compound & space group & case & functional & result \\
\hline
Ag₂AlGaTe₄ & Pc, no. 7 & - & PET-OMat-S (machine-learned potential) & bulk modulus B 41 GPa \\
Se₅Ta & Cmcm, no. 63 & under biaxial strain of -1% in the (100) plane & r²SCAN+D3(BJ) & cell length a 3.532 Å; cell parameter along the b axis 13.31 Å; c-axis lattice parameter 12.42 Å; calculated density 6.551 g/cm3; mean nearest-neighbour distance 2.521 Å; shortest Ta–neighbor distance in the first coordination shell 2.607 Å \\